Q: What does HSE06 + transition-state theory with r²SCAN prefactors give for interstitial hydrogen in amorphous indium gallium zinc oxide (In:Ga:Zn = 1:3:2) (sample #8, 168 atoms) (remark: a learned potential made the glass; the activation energy is too high, to judge by measurements)?
A: The log10 of the defect diffusion coefficient in cm²/s at 100 °C, with the Fermi level at the CBM and trapping at charge -1 is -17.3, the log10 of the defect diffusion coefficient in cm²/s at 200 °C, with the Fermi level at the CBM and trapping at charge -1 is -13.9, the log10 of the defect diffusion coefficient in cm²/s at 300 °C, with the Fermi level at the CBM and trapping at charge -1 is -11.8 and the log10 of the defect diffusion coefficient in cm²/s at 400 °C, with the Fermi level at the CBM and trapping at charge -1 is -10.3.

Task: estimate the HISS + transition-state theory with r²SCAN prefactors result for interstitial hydrogen in amorphous InGaZnO4 (sample #1, 168 atoms) (remark: a learned potential made the glass; the activation energy is too high, to judge by measurements; the highest saddle's energy is only estimated).
Answer: common logarithm of the defect's diffusion coefficient in cm² s⁻¹, charge state +1, 100 °C -21.2, common logarithm of the defect's diffusion coefficient in cm² s⁻¹, charge state +1, 200 °C -16.7, common logarithm of the defect's diffusion coefficient in cm² s⁻¹, charge state +1, 300 °C -13.7 and common logarithm of the defect's diffusion coefficient in cm² s⁻¹, charge state +1, 400 °C -11.7

Task: estimate the DD-PBE0 + transition-state theory with r²SCAN prefactors result for oxygen vacancy in 3:2:1 amorphous In-Ga-Zn oxide (In:Ga:Zn cation ratio) (mean across samples) (remark: a learned potential made the glass; not checked against measurements).
Answer: common logarithm of the defect's diffusion coefficient in cm² s⁻¹, charge state +2, 100 °C -19.7, common logarithm of the defect's diffusion coefficient in cm² s⁻¹, charge state +2, 200 °C -15.8, common logarithm of the defect's diffusion coefficient in cm² s⁻¹, charge state +2, 300 °C -13.2 and common logarithm of the defect's diffusion coefficient in cm² s⁻¹, charge state +2, 400 °C -11.4

Q: What does DD-PBE0 + transition-state theory with r²SCAN prefactors give for V_O in amorphous Ga-Zn-O (Ga:Zn = 5:1 at. ratio) (sample #6, 174 atoms) (remark: a learned potential made the glass; not checked against measurements)?
A: The log10 of the defect diffusion coefficient in cm²/s at 100 °C, with the Fermi level at the CBM and trapping at charge 0 is -50.6, the log10 of the defect diffusion coefficient in cm²/s at 200 °C, with the Fermi level at the CBM and trapping at charge 0 is -39.8, the log10 of the defect diffusion coefficient in cm²/s at 300 °C, with the Fermi level at the CBM and trapping at charge 0 is -32.7 and the log10 of the defect diffusion coefficient in cm²/s at 400 °C, with the Fermi level at the CBM and trapping at charge 0 is -27.7.

Q: What does HSE06 (relaxed in HSE06) + transition-state theory with r²SCAN prefactors give for interstitial H in non-crystalline Ga-Zn oxide of metal ratio Ga:Zn = 1:5 (mean across samples) (remark: a learned potential made the glass; the activation energy is too high, to judge by measurements)?
A: The common logarithm of the defect's diffusion coefficient in cm² s⁻¹, charge state +1, 100 °C is -18.0, the common logarithm of the defect's diffusion coefficient in cm² s⁻¹, charge state +1, 200 °C is -14.4, the common logarithm of the defect's diffusion coefficient in cm² s⁻¹, charge state +1, 300 °C is -12.1 and the common logarithm of the defect's diffusion coefficient in cm² s⁻¹, charge state +1, 400 °C is -10.5.

Q: What does r²SCAN + transition-state theory give for interstitial hydrogen in amorphous indium gallium zinc oxide (In:Ga:Zn = 5:1:6) (sample #1, 162 atoms) (remark: a learned potential made the glass; the activation energy is too high, to judge by measurements)?
A: The common logarithm of the defect's diffusion coefficient in cm² s⁻¹, charge state +1, 100 °C is -15.8, the common logarithm of the defect's diffusion coefficient in cm² s⁻¹, charge state +1, 200 °C is -12.8, the common logarithm of the defect's diffusion coefficient in cm² s⁻¹, charge state +1, 300 °C is -10.8 and the common logarithm of the defect's diffusion coefficient in cm² s⁻¹, charge state +1, 400 °C is -9.4.

Q: What does HSE06 (relaxed in HSE06) + transition-state theory with r²SCAN prefactors give for interstitial H in non-crystalline Ga-Zn oxide of metal ratio Ga:Zn = 2:1 (sample #5, 168 atoms) (remark: a learned potential made the glass; the activation energy is too high, to judge by measurements)?
A: The log10 of the defect diffusion coefficient in cm²/s at 100 °C, with the Fermi level at the CBM and trapping at charge -1 is -25.8, the log10 of the defect diffusion coefficient in cm²/s at 200 °C, with the Fermi level at the CBM and trapping at charge -1 is -20.5, the log10 of the defect diffusion coefficient in cm²/s at 300 °C, with the Fermi level at the CBM and trapping at charge -1 is -17.1 and the log10 of the defect diffusion coefficient in cm²/s at 400 °C, with the Fermi level at the CBM and trapping at charge -1 is -14.7.

Q: What does HSE06 (relaxed in HSE06) + transition-state theory with r²SCAN prefactors give for V_O in amorphous In-Zn-O (In:Zn = 1:3 at. ratio) (sample #6, 153 atoms) (remark: a learned potential made the glass; not checked against measurements; corrected for the glass's own relaxation)?
A: The common logarithm of the defect's diffusion coefficient in cm² s⁻¹, charge state +2, 100 °C is -19.2, the common logarithm of the defect's diffusion coefficient in cm² s⁻¹, charge state +2, 200 °C is -15.1, the common logarithm of the defect's diffusion coefficient in cm² s⁻¹, charge state +2, 300 °C is -12.5 and the common logarithm of the defect's diffusion coefficient in cm² s⁻¹, charge state +2, 400 °C is -10.8.